rhombohedral Ba$_4$IrO$_6$ (barium iridium oxide) in R$\bar{3}$c, In dopant on an Ir site, on 1 of 4 sublattice sites by r2SCAN → lattice constant a 10.31 Å, lattice constant c 12.66 Å, mean distance from the doped site to its 6 nearest neighbours 2.242 Å, change in volume per atom 1.518 %
monoclinic Ge$_2$Si$_3$C$_3$ in Pm, B dopant on a C site (site 1 of 3), on 1 of 12 sublattice sites by PBEsol → density of states within about 0.4 eV of the Fermi level 0.137 states/eV per atom
hexagonal intermetallic VCu$_2$ in P6/mmm, (10$\bar{1}$0) face, t$_{film}$ = 17.9 Å by PBEsol → work function 5.16 eV
monoclinic intermetallic Pt$_5$Ag$_6$ in Cm, neutral vacancy on the Pt sublattice (next to 7 Ag and 5 Pt), 33-atom simulation cell by HSE06 → density of states within about 0.4 eV of the Fermi level 0.383 states/eV per atom
ζ′-Au$_5$Sn by vdW-DF3-opt2 → formation energy -0.05 eV per atom [experiment: formation enthalpy -34.8 kJ/mol (ζ′, hcp)]
trigonal intermetallic Cu$_2$Al$_3$ in P$\bar{3}$m1, vanadium dopant on an Al site (11-fold site), on 1 of 18 sublattice sites by LDA (remark: doubtful: it includes the strain energy of another functional's geometry) → substitution energy 0.93 eV
tetragonal intermetallic SrPd$_4$Bi$_2$ in I4/mcm, Au dopant on a Pd site, with 12.5% gold by r2SCAN → density of states within about 0.4 eV of the Fermi level 0.473 states/eV per atom
tetragonal intermetallic Pt$_2$Pd in I4/mmm, Ni dopant on a Pt site, on 1 of 18 sublattice sites by optB88-vdW (remark: doubtful) → net spin moment of the cell 1.734 μB
body-centered cubic Nb, substitutional Pd dopant, on 1 of 32 sublattice sites by LDA (remark: doubtful: it includes the strain energy of another functional's geometry) → substitution energy -0.75 eV
TiNbAu in P4/nmm, neutral Au-on-Ti antisite, 24-atom cell, from the pure elements by r2SCAN → formation energy 0.93 eV
Zn2CdSTeSe in I212121, No. 24 by HSE06 → energy of mixing from CdZn2STe2 and CdZn2SSe2 in the C222 structure 10.66 meV/atom
monoclinic In$_2$PSb in Cm, (010) face, t$_{film}$ = 8.8 Å by LDA (remark: doubtful: it includes the strain energy of another functional's geometry) → surface energy 0.60 J/m²
trigonal intermetallic Mg$_{19}$CdAu$_{12}$ in P312 by SCAN (remark: doubtful) → density of states within about 0.4 eV of the Fermi level 0.318 states/eV per atom
VMo3, (010) film, about 9 Å thick ({110} on the underlying cubic axes) by PBEsol → work function 4.68 eV
Ba2TaNbO6 in Fm-3m by r2SCAN → reflectance at 589 nm 15.94 %, refractive index at 193 nm 2.374
Ga$_2$TeSe, 2D sheet by r2SCAN → calculated widest gap near the Fermi level 1.905 eV, calculated gap between filled and empty levels 1.905 eV
rhombohedral Pd$_4$Bi$_4$TeSe$_3$ in R3 by PBEsol → volume 22.7 Å³ per atom
orthorhombic Zr$_3$PtN (zirconium platinum nitride) in Cmcm, (110) face, t$_{film}$ = 12.8 Å by optPBE-vdW → density of states within about 0.2 eV of the Fermi level 0.712 states/eV per atom
rhombohedral YScSe$_2$ (yttrium scandium selenide) in R$\bar{3}$m, Te dopant on a Se site, on 1 of 14 sublattice sites by AM05 (remark: doubtful: it includes the strain energy of another functional's geometry) → substitution energy 1.08 eV
tetragonal intermetallic Ag$_2$Cu in P4/nmm, Pd dopant on an Ag site (13-fold site), on 1 of 16 sublattice sites by SCAN+rVV10 (remark: doubtful: it includes the strain energy of another functional's geometry) → substitution energy -0.44 eV
rhombohedral BaVF$_6$ (barium vanadium fluoride) in R$\bar{3}$m, (11$\bar{2}$0) face, t$_{film}$ = 3.7 Å by r2SCAN → electron affinity 5.31 eV
tetragonal NiHfP$_2$ (nickel hafnium phosphide) in P4/nmm, Al dopant on a Ni site, on 1 of 8 sublattice sites by PBEsol+DMFT → largest lasting moment of a d shell in the paramagnet 0.026 μB, largest instantaneous moment of a d shell 0.963 μB
trigonal Ti$_2$TaAlC$_2$ (titanium tantalum aluminum carbide) in P$\bar{3}$m1 by HSEsol → density of states within about 0.4 eV of the Fermi level 0.264 states/eV per atom, shear modulus (Hill average) 158.8 GPa, Young's modulus (Hill average) 377.8 GPa, elastic constant C11 429.4 GPa, elastic constant C12 89.25 GPa, elastic constant C13 105.9 GPa
monoclinic TiMo$_3$Ge$_7$Si in Pm by LDA → density of states within about 0.4 eV of the Fermi level 0.403 states/eV per atom